First-principles data

With r2SCAN+SOC, we obtain for electrons as charge carriers in AgMgRhF6 (P-31c) (remark: The electrons are so heavy that they may hop rather than move in bands, which the calculation assumes) a peak τ-scaled power factor σS²/τ at 300 K of 14 ×10¹⁰ W/(m K² s), a peak τ-scaled power factor σS²/τ at 600 K of 17 ×10¹⁰ W/(m K² s) and a peak τ-scaled power factor σS²/τ at 900 K of 15 ×10¹⁰ W/(m K² s). With r2SCAN, we obtain for ordered K0.75Li0.25Si (Pnma) (remark: without LO-TO splitting) a highest phonon wavenumber at q = 0 (without LO–TO splitting) of 497 cm⁻¹. Calculations on ordered Mg0.5Zn0.5O (R-3m) with r2SCAN yield an rms displacement of Mg along c at 298 K of 0.068 Å, a r.m.s. amplitude of thermal vibration of Mg transverse to the c-axis at T = 298 K of 0.066 Å, an rms displacement of Zn along c at 298 K of 0.070 Å, a r.m.s. amplitude of thermal vibration of Zn transverse to the c-axis at T = 298 K of 0.073 Å, an rms displacement of O along c at 298 K of 0.069 Å and a r.m.s. amplitude of thermal vibration of O transverse to the c-axis at T = 298 K of 0.069 Å. Calculations on free holes in HfSeS (P3m1) with HSE06+SOC yield a Seebeck coefficient α for a doping density of 1e+18/cm³ at 300 K of 412 μV/K, a Seebeck coefficient α for a doping density of 1e+19/cm³ at 300 K of 223 μV/K, a Seebeck coefficient α for a doping density of 1e+20/cm³ at 300 K of 95 μV/K and a Seebeck coefficient α for a doping density of 1e+21/cm³ at 300 K of 34 μV/K. Calculations on the Zn 2p3/2 XPS peak of ordered chalcopyrite ZnSnP2 with HSE06 yield a core-level binding energy referenced to the VBM of 1018.29 eV. Calculations on electrons in CuAlTe2 (I-42d) with r2SCAN+SOC yield a peak relaxation-time-normalized power factor at 300 K with S at least 100 μV K⁻¹ in absolute value of 28 ×10¹⁰ W/(m K² s). Calculations on MgV4O8 (C2) with r2SCAN+U and HSE06 yield a high-frequency dielectric constant of 4.70, a lattice contribution to the permittivity ε_latt of 9.15, a refraction index of 2.17, a linear birefringence of 0.101, a reflectance R (hν < Eg) of 0.136 and an electronic contribution to the polarizability of 19.2 Å³ per formula unit. Calculations on electrons in Ba2SrO3 (Fddd) with r2SCAN+SOC yield a Seebeck coefficient α for a doping density of 1e+18/cm³ at 900 K of -657 μV/K, a Seebeck coefficient α for a doping density of 1e+19/cm³ at 900 K of -458 μV/K, a Seebeck coefficient α for a doping density of 1e+20/cm³ at 900 K of -263 μV/K and a Seebeck coefficient α for a doping density of 1e+21/cm³ at 900 K of -91 μV/K. Calculations on Cu2MnCr3Se8 (R-3m) with r2SCAN yield an average frequency weighted by the Cu partial VDOS of 140 cm⁻¹, an average frequency weighted by the Mn partial VDOS of 202 cm⁻¹, an average frequency weighted by the Cr partial VDOS of 216 cm⁻¹ and an average frequency weighted by the Se partial VDOS of 157 cm⁻¹. With r2SCAN, we obtain for Cu2Al3 (P-3m1) (remark: without LO-TO splitting) a highest phonon wavenumber at q = 0 (without LO–TO splitting) of 360 cm⁻¹. Calculations on Ba3InAs3 (Pnma) with r2SCAN+rVV10 (remark: without LO-TO splitting) yield a highest phonon wavenumber at q = 0 (without LO–TO splitting) of 204 cm⁻¹. Calculations on Zr4GaC2 (Cmcm) with r2SCAN yield a Zr–C nearest-neighbor distance of 2.29 Å and a Zr–Ga nearest-neighbor distance of 2.72 Å.